DFT results

Si2Cl6* → SiCl2SiCl3* + Cl* step on a CoSi(100) slab with Co/Si termination and 1.3 iPr-amd per nm² already adsorbed, 1.56 nm² cell, iPr-amd: N,N'-diisopropylacetamidinate
functional: rev-vdW-DF2
remark: this method missed its lab check on clean surfaces' barriers; the clean surface's cell may differ in width
transition-state destabilization relative to the clean surface, both energies referenced to the gas (positive = less stable): 0.31 eV

amorphous In-Ga oxide (In:Ga = 1:1), O atom (bonded to 3 Ga; 2.60 Å from the defect) at interstitial H (charge -1; as a hydroxyl; nearest metals In at 2.4 Å, Ga at 2.4 Å, Ga at 2.5 Å, Ga at 2.8 Å and Ga at 3.1 Å)
functional: r2SCAN
remark: not checked against measurements; a learned potential made the glass; it may ionize in a larger cell; metals trap two of the electrons, and in HSE06 such forms are almost never as stable as charge +1; without the cell's charged background, about 0.2 eV higher per unit of positive charge; with the core hole its sign may differ
O 1s BE shift (initial state only) vs. mean O BE of the defect-free film: 0.40 eV
ΔEB(O 1s, initial state) with respect to the same site in the defect-free cell: -0.68 eV

alpha-Al2O3 in R-3c, Ca on Al's site next to Y on Al's site, charge 0, spin 1/2, about C1 symmetry, nucleus: Al with 6 O at 1.85 to 1.98 Å, 1.87 Å from the atom with the most spin
functional: PBEsol on HSE06 geometries
²⁷Al quadrupolar coupling constant: -2.49 MHz
local spin population from Voronoi analysis: -0.004 electrons

the reaction CH3CH2OH* → CH2CH2OH* + H* on Ir(111) precovered with 1.9 (Cp) per nm², 1.61 nm² cell
functional: harmonic transition-state theory on RPBE//rev-vdW-DF2
remark: the layer has a lower arrangement that the search missed; any barrier to entering the layer is left out
log10(reaction probability per collision from the gas) at 300 °C, site blocking by the layer ignored: -16.3

free-standing (-111) slab of monoclinic (P21/c) ZrO2 with 6 cation layers, 2 H2O adsorbed per face, 2 Al for Zr and 1 O vacancy per 44 Å² cell, dopants in the middle layers
functional: one-shot HSE06 on r2SCAN+rVV10 orbitals and geometries
remark: not checked against measurements
Al incorporation energy with corundum as the source and monoclinic ZrO2 as the sink: 1.418 eV per Al

amorphous In-Ga-Zn-O (In:Ga:Zn = 2:1:3), Zn atom (bonded to 5 O; 3.31 Å from the defect) at an O vacancy holding one H (charge -1; as H on metal; the missing O was bonded to 2 In and 1 Ga; nearest metals In at 1.9 Å, Ga at 1.9 Å, In at 2.4 Å, Zn at 2.6 Å and Zn at 3.3 Å)
functional: r2SCAN
remark: such values missed their lab check; a learned potential made the glass; it may ionize in a larger cell; metals trap two of the electrons, and in HSE06 such forms are almost never as stable as charge +1; the sign means little, as η is near 1
C_Q (e²qQ/h) of ⁶⁷Zn: -23.1 MHz
electric field gradient asymmetry parameter: 0.95

extra Rh atom in methyl-doped organosilicate glass (SiCOH) at one CH3 to three Si, charge state +2, averaged over the lowest-energy site in each cell
functional: r2SCAN
remark: this method missed its lab check; the glass is a bond-switching model
distance from Rh to its nearest neighbor: 2.00 angstrom

*Si3H8 decomposition to *SiH3SiH2 + *SiH3 over the Si-terminated (10-12) facet of TaSi2 already covered by 7.9 Br adatoms per nm², cell cross-section 1.53 nm^2
functional: harmonic transition-state theory on optB88-vdW//rev-vdW-DF2
remark: the same calculation in rev-vdW-DF2 missed its lab check on clean surfaces' barriers; the layer has a lower arrangement that the search missed; the surface itself rearranges; the layer rearranges into a higher form than its reference, and a lower one may exist; may include a further rebuilding of the surface; only an estimate, as no saddle converged
log10(reaction probability per collision from the gas) at 300 °C, site blocking by the layer ignored: -25.8

ZnO (zinc oxide), tin substituting for zinc complexed with copper substituting for zinc, charge +2, spin 1/2, about C1 symmetry, nucleus: Sn with 4 O at 1.95 to 1.96 Å, part of the defect, 3.49 Å from the atom with the most spin
functional: DD-PBE0 on HSE06 geometries
remark: rough, as it's sensitive to the k-mesh; the isotropic part lacks core polarization
a_iso(¹¹⁹Sn): 7.01 MHz
axial component b of the tin-119 hyperfine tensor (A∥ = A_iso + 2b): -0.72 MHz

reaction Rh(cod)(Cp)* → Rh(cyclo[CH2CH2CHCHCH2CHCHCH])(Cp)* + H* on Rh(211) precovered with 7.9 O per nm², 1.78 nm² cell, cod: 1,5-cyclooctadiene
functional: harmonic transition-state theory on optB88-vdW//rev-vdW-DF2
remark: the same calculation in rev-vdW-DF2 missed its lab check on clean surfaces' barriers; the barrier may be too high, as the path starts above the reactants' lowest state; the layer rearranges into a higher form than its reference, and a lower one may exist; may be too fast, as any rise to the separated fragments isn't counted
log10(reaction probability per collision from the gas) at 300 °C, site blocking by the layer ignored: -5.7

first transition state in the aqueous cleavage of the Si-N bond of Si(OSiH3)3-NHSiH3 (a cluster model of silicon oxynitride) by two HF, 3 further explicit waters, etchant at 1 mol/L, its parts already together, associative path; at this point: Si-F forms
functional: ωB97M-V/SMD//B3LYP-D4
WBI(Si–N_leaving): 0.54
partial charge on the central Si from IAO population analysis: 1.90 e
IAO partial charge of the leaving nitrogen atom: -0.96 e
Si-F WBO (bond being formed): 0.12

Ta grain-boundary diffusion in fcc Cu along the Σ5 (210)[001] symmetric tilt boundary
functional: r2SCAN
remark: this method missed its lab check
Q = E_f + Em along [1-20] (E_f = 0 if no defect must form): 1.75 eV

pristine C54 TiSi2(001), S atom (bonded to Si and Ti of the surface) of reacted SO2 (split into 2 × O (on Si and Ti) and S (on Si and Ti)), surface coverage 0.64 nm⁻²
functional: RPBE ΔSCF on r2SCAN+rVV10 geometries
remark: its lab check passed, but had no case like this; the thin slab distorts; the surface is metastable, as it has a lower form; other products may be lower
S 2p3/2 BE (vs. EF, one-point calibration to experiment): 160.80 eV

amorphous oxide of In and Zn in the atomic ratio 5:1, O atom (of a hydroxyl; neighbours Zn at 2.01 Å (which has 4 O), In at 2.17 Å (5 O); H at 0.968 Å; 0.97 Å from the defect) at interstitial H (charge +1; as a hydroxyl; nearest metals Zn at 2.4 Å, In at 2.7 Å, In at 2.8 Å, In at 3.0 Å and In at 3.5 Å)
functional: r2SCAN with a full core hole
remark: such values missed their lab check; a learned potential made the glass
O K-edge onset energy relative to that of the same atom in the defect-free cell: 2.06 eV
ΔE_centroid (O K-edge XAS, relative to the same atom without the defect): 0.80 eV

free-standing (100) slab of polar orthorhombic (Pca21) ZrO2 with 6 cation layers, c is the polar axis, 1×2 cell, bare, 1 Mg substituting Zr plus 1 missing O per 51 Å² cell, in the film's middle layers
functional: PBEsol on r2SCAN+rVV10 geometries
remark: not checked against measurements; the doped film is only metastable; includes a rearrangement of a face
magnesium dissolution energy (rock-salt MgO in, monoclinic ZrO2 out): 1.345 eV per Mg
magnitude of the doping-induced change in the vacuum-level step: 0.15 eV

amorphous In-Ga oxide (In:Ga = 1:5), O atom (bonded to 1 In and 2 Ga; 1.62 Å from the defect) at an O vacancy holding two H (charge +2; as one H on metal and a hydroxyl; the missing O was bonded to 3 Ga; nearest metals Ga at 1.8 Å, Ga at 2.1 Å, Ga at 2.1 Å, Ga at 3.1 Å and Ga at 3.6 Å)
functional: r2SCAN
remark: not checked against measurements; a learned potential made the glass; without the cell's charged background, about 0.2 eV higher per unit of positive charge; with the core hole its sign may differ
O 1s BE shift (initial state only) vs. mean O BE of the defect-free film: 0.23 eV
ΔEB(O 1s, initial state) with respect to the same site in the defect-free cell: 0.66 eV